Q: What does r2SCAN+rVV10 shifted to the HSE06 gap give for C20H20N4 (space group P-1)?
A: The RI (long-wavelength limit) is 1.77, the ε_∞ is 3.12, the refractive index at 589 nm is 1.81, the long-wavelength birefringence is 0.428, the birefringence at 589 nm is 0.484 and the Abbe value is 24.

Task: estimate the r2SCAN+rVV10 shifted to the HSE06 gap result for MgH4S2I2 (space group Cmm2).
Answer: RI (long-wavelength limit) 1.93, ε_∞ 3.73, refractive index at 589 nm 1.98, long-wavelength birefringence 0.095, birefringence at 589 nm 0.103 and Abbe value 25

Task: estimate the r2SCAN+rVV10 shifted to the HSE06 gap result for the potassium magnesium aluminum bromide KMgAlBr6 (space group P-31c).
Answer: RI (long-wavelength limit) 1.78, ε_∞ 3.16, refractive index at 589 nm 1.81, long-wavelength birefringence 0.019, birefringence at 589 nm 0.022 and Abbe value 35

Task: estimate the r2SCAN+rVV10 shifted to the HSE06 gap result for (CNS3Br)(AsF6) (space group P-1).
Answer: RI (long-wavelength limit) 2.15, ε_∞ 4.62, refractive index at 589 nm 1.49, long-wavelength birefringence 0.833, birefringence at 589 nm 2.229 and direct absorption edge (α = 1 μm⁻¹) 1.57 eV

Task: estimate the r2SCAN+rVV10 shifted to the HSE06 gap result for the sodium lanthanum actinium telluride Na3LaAc2Te6 (space group C2/m).
Answer: RI (long-wavelength limit) 2.52, ε_∞ 6.33, refractive index at 589 nm 2.80, long-wavelength birefringence 0.109, birefringence at 589 nm 0.157 and direct absorption edge (α = 1 μm⁻¹) 2.79 eV

Task: estimate the r2SCAN+rVV10 shifted to the HSE06 gap result for the sodium cerium cadmium selenide Na2CeCdSe4 (space group P2/m).
Answer: RI (long-wavelength limit) 2.64, ε_∞ 6.98, refractive index at 589 nm 2.97, long-wavelength birefringence 0.264, birefringence at 589 nm 0.206 and direct absorption edge (α = 1 μm⁻¹) 1.59 eV

Task: estimate the r2SCAN shifted to the HSE06 gap result for LiTlSiF6 (space group P312).
Answer: RI (long-wavelength limit) 1.50, ε_∞ 2.25, refractive index at 589 nm 1.52, long-wavelength birefringence 0.001, birefringence at 589 nm 0.001 and Abbe value 49

Q: What does r2SCAN shifted to the HSE06 gap give for K2Ge4O7 (space group P-3m1)?
A: The RI (long-wavelength limit) is 1.79, the ε_∞ is 3.20, the refractive index at 589 nm is 1.83, the long-wavelength birefringence is 0.046, the birefringence at 589 nm is 0.057 and the Abbe value is 26.